Computed values

the aqueous cleavage of the Si-Si bond of Si(SiH3)2(OH)-SiH3 (a cluster model of silicon) by HF with HCl, 3 further explicit waters, etchant at 1 mol/L, its parts already together, associative path | PBE0-D3(BJ)/SMD//B3LYP-D4 (remark: this method missed its lab check) | Gibbs energy of the reactant complex relative to the separated reactants (25 °C): 12.5 kJ/mol | Gibbs energy of the first transition state relative to the separated reactants (Si-F forms and 2 H transfers, 25 °C): 76.7 kJ/mol | Gibbs energy of the intermediate relative to the separated reactants (adduct, 25 °C): 71.1 kJ/mol | Gibbs energy of the second transition state relative to the separated reactants (Si-Si breaks and 2 H transfers, 25 °C): 122.1 kJ/mol | Gibbs energy of the product complex relative to the separated reactants (25 °C): -64.1 kJ/mol
aqueous-phase oxidation of SiH<sub>3</sub>-H at the Si-H bond by the HO<sub>2</sub>⁻ anion, reactants plus 3 explicit H2O, etchant conc. 1 M, multistep oxidative route | LC-ωPBE-D3(BJ)/SMD//B3LYP-D4 (remark: this method missed its lab check) | Gibbs energy of the reactant complex relative to the separated reactants (25 °C): 13.2 kJ/mol | Gibbs energy of the first transition state relative to the separated reactants (Si-O forms, 25 °C): 36.4 kJ/mol | Gibbs energy of the intermediate relative to the separated reactants (adduct, 25 °C): 24.1 kJ/mol | Gibbs energy of the second transition state relative to the separated reactants (H-O forms, Si-H breaks, O-O breaks and H transfer, 25 °C): 102.9 kJ/mol | Gibbs energy of the product complex relative to the separated reactants (25 °C): -418.4 kJ/mol
aqueous reaction of H<sub>3</sub>PO<sub>4</sub> with Si(NH<sub>2</sub>)(OH)<sub>2</sub>–N(SiH<sub>3</sub>)<sub>2</sub> (a molecular model of silicon nitride) to cleave the Si–N linkage, 3 added explicit waters, c(etchant) = 1 mol/L, along the associative path | r²SCAN-D4/SMD//B3LYP-D4 (remark: this method missed its lab check) | Gibbs energy of the reactant complex relative to the separated reactants (25 °C): -19.3 kJ/mol | Gibbs energy of the first transition state relative to the separated reactants (Si-O forms, 25 °C): -4.7 kJ/mol | Gibbs energy of the first intermediate relative to the separated reactants (adduct, 25 °C): -27.2 kJ/mol | Gibbs energy of the second transition state relative to the separated reactants (H transfer, 25 °C): 8.7 kJ/mol | Gibbs energy of the second intermediate relative to the separated reactants (adduct, 25 °C): -11.2 kJ/mol | Gibbs energy of the third transition state relative to the separated reactants (Si-N breaks, 25 °C): -2.2 kJ/mol
water attack on cluster-modeled SiGe (SiH<sub>2</sub>F-GeH<sub>3</sub>) with Si-Ge bond rupture in aqueous solution, extra explicit H2O: 3, medium: pure water, mechanism: associative | DLPNO-CCSD(T)/CBS//B3LYP-D4 plus ωB97M-V/SMD solvation (remark: this method missed its lab check) | Gibbs energy of the reactant complex relative to the separated reactants (25 °C): 25.5 kJ/mol | Gibbs energy of the first intermediate relative to the separated reactants (adduct, 25 °C): 83.9 kJ/mol | Gibbs energy of the second transition state relative to the separated reactants (Si-Ge breaks, 25 °C): 79.2 kJ/mol | Gibbs energy of the second intermediate relative to the separated reactants (with the bond broken and a new group on the center, 25 °C): 64.7 kJ/mol | Gibbs energy of the third transition state relative to the separated reactants (2 H transfers, 25 °C): 66.7 kJ/mol | Gibbs energy of the product complex relative to the separated reactants (25 °C): -73.8 kJ/mol
cleavage of the Si–N bond in the silicon nitride model cluster Si(OH)<sub>3</sub>-NHSiH<sub>3</sub> by aqueous HF<sub>2</sub>⁻ in the presence of NH<sub>4</sub>⁺, 3 additional explicit water molecules, 1 M preassociated etchant, associative pathway | ωB97M-V/C-PCM//B3LYP-D4 (remark: this method missed its lab check) | Gibbs energy of the reactant complex relative to the separated reactants (25 °C): 7.8 kJ/mol | Gibbs energy of the first transition state relative to the separated reactants (Si-F forms, 25 °C): 46.5 kJ/mol | Gibbs energy of the first intermediate relative to the separated reactants (adduct, 25 °C): 26.9 kJ/mol | Gibbs energy of the second transition state relative to the separated reactants (H transfer, 25 °C): 52.3 kJ/mol | Gibbs energy of the second intermediate relative to the separated reactants (adduct, 25 °C): 3.2 kJ/mol | Gibbs energy of the product complex relative to the separated reactants (25 °C): -23.7 kJ/mol
Si-N bond breaking by H2O (aqueous, Si3N4 cluster model Si(NH<sub>2</sub>)<sub>2</sub>F-NHSiH<sub>3</sub>), no further explicit waters, etchant at 1 mol/L, associative path | PBE0-D3(BJ)/SMD//B3LYP-D4 (remark: this method missed its lab check) | Gibbs energy of the reactant complex relative to the separated reactants (25 °C): 5.9 kJ/mol | Gibbs energy of the first transition state relative to the separated reactants (Si-O forms and H transfer, 25 °C): 82.2 kJ/mol | Gibbs energy of the first intermediate relative to the separated reactants (adduct, 25 °C): -28.9 kJ/mol | Gibbs energy of the second transition state relative to the separated reactants (H transfer, 25 °C): 77.3 kJ/mol | Gibbs energy of the second intermediate relative to the separated reactants (adduct, 25 °C): 35.9 kJ/mol | Gibbs energy of the third transition state relative to the separated reactants (Si-N breaks, 25 °C): 41.4 kJ/mol
the aqueous cleavage of the Si-N bond of Si(OH)3-NH2 (a cluster model of silicon nitride) by HCl, 3 further explicit waters, etchant at 1 mol/L, its parts already together, associative path | ωB97M-V/C-PCM//B3LYP-D4 (remark: this method missed its lab check) | Gibbs energy of the reactant complex relative to the separated reactants (25 °C): -33.2 kJ/mol | Gibbs energy of the first transition state relative to the separated reactants (Si-Cl forms, 25 °C): -10.5 kJ/mol | Gibbs energy of the intermediate relative to the separated reactants (adduct, 25 °C): -16.8 kJ/mol | Gibbs energy of the second transition state relative to the separated reactants (Si-N breaks, 25 °C): 15.6 kJ/mol | Gibbs energy of the product complex relative to the separated reactants (25 °C): -9.0 kJ/mol
cleavage of the Si–N bond by aqueous OH⁻ in the Si(CH<sub>3</sub>)(NH<sub>2</sub>)<sub>2</sub>-NHSiH<sub>3</sub> cluster model of SiCN, 3 added explicit waters, c(etchant) = 1 mol/L, along the associative path | PBE0-D3(BJ)/SMD//B3LYP-D4 (remark: this method missed its lab check) | Gibbs energy of the reactant complex relative to the separated reactants (25 °C): 24.5 kJ/mol | Gibbs energy of the first transition state relative to the separated reactants (Si-O forms, 25 °C): 67.5 kJ/mol | Gibbs energy of the intermediate relative to the separated reactants (adduct, 25 °C): 56.3 kJ/mol | Gibbs energy of the second transition state relative to the separated reactants (Si-N breaks and H transfer, 25 °C): 71.2 kJ/mol | Gibbs energy of the product complex relative to the separated reactants (25 °C): -21.2 kJ/mol
aqueous cleavage of the Si-O bond of SiF2-O in the ring SiF2O(SiH2O) (a cluster model of strained SiO2) by acid hydrolysis with H3O⁺, 3 added explicit waters, c(etchant) = 1 mol/L, along the associative path | ωB97M-V/C-PCM//B3LYP-D4 (remark: this method missed its lab check; probably too high, as the hydronium must stay beside the bond) | Gibbs energy of the reactant complex relative to the separated reactants (25 °C): 35.2 kJ/mol | Gibbs energy of the intermediate relative to the separated reactants (adduct, 25 °C): 13.3 kJ/mol | Gibbs energy of the product complex relative to the separated reactants (25 °C): -70.9 kJ/mol
aqueous SiH(NH<sub>2</sub>)<sub>2</sub>-NHSiH<sub>3</sub> + H2O reaction (Si–N cleavage, cluster model of hydrogen-rich nitride or polysilazane), extra explicit H2O: 3, medium: pure water, mechanism: associative | r²SCAN-D4/SMD//B3LYP-D4 (remark: this method missed its lab check) | Gibbs energy of the reactant complex relative to the separated reactants (25 °C): 6.4 kJ/mol | Gibbs energy of the first transition state relative to the separated reactants (Si-O forms, 25 °C): 62.4 kJ/mol | Gibbs energy of the first intermediate relative to the separated reactants (adduct, 25 °C): -20.2 kJ/mol | Gibbs energy of the second transition state relative to the separated reactants (H transfer, 25 °C): 4.9 kJ/mol | Gibbs energy of the second intermediate relative to the separated reactants (adduct, 25 °C): 7.9 kJ/mol | Gibbs energy of the third intermediate relative to the separated reactants (adduct, 25 °C): -2.1 kJ/mol
the aqueous cleavage of the Si-O bond of Si(OSiH3)2Cl-OSiH3 (a cluster model of SiO2) by water (helped by H3PO4), 3 further explicit waters, etchant at 1 mol/L, associative path | ωB97M-V/C-PCM//B3LYP-D4 (remark: this method missed its lab check) | Gibbs energy of the reactant complex relative to the separated reactants (25 °C): 42.2 kJ/mol | Gibbs energy of the first transition state relative to the separated reactants (Si-O forms, 25 °C): 54.8 kJ/mol | Gibbs energy of the second transition state relative to the separated reactants (H transfer, 25 °C): 91.0 kJ/mol | Gibbs energy of the second intermediate relative to the separated reactants (adduct, 25 °C): 62.9 kJ/mol | Gibbs energy of the third intermediate relative to the separated reactants (adduct, 25 °C): 55.8 kJ/mol | Gibbs energy of the product complex relative to the separated reactants (25 °C): 51.9 kJ/mol
cleavage of the Si–O bond by aqueous HF<sub>2</sub>⁻ in the Si(OH)<sub>3</sub>-OSi(OH)<sub>3</sub> cluster model of SiO<sub>2</sub>, 1 further explicit water, etchant at 1 mol/L, associative path | ωB97M-V/C-PCM//B3LYP-D4 (remark: this method missed its lab check; with so few waters the separated reactants lie too high, so the etchant seems too reactive) | Gibbs energy of the reactant complex relative to the separated reactants (25 °C): -10.9 kJ/mol | Gibbs energy of the first transition state relative to the separated reactants (Si-F forms, 25 °C): 22.9 kJ/mol | Gibbs energy of the intermediate relative to the separated reactants (adduct, 25 °C): 12.4 kJ/mol | Gibbs energy of the second transition state relative to the separated reactants (Si-O breaks and H transfer, 25 °C): 27.5 kJ/mol | Gibbs energy of the product complex relative to the separated reactants (25 °C): -3.0 kJ/mol